Simulation summary

When Rh5Cu2 [Immm] (+2.4% uniaxial strain along [001]) is calculated with PET-OMAD-S (machine-learned potential), the volume is 13.1 Å³/atom.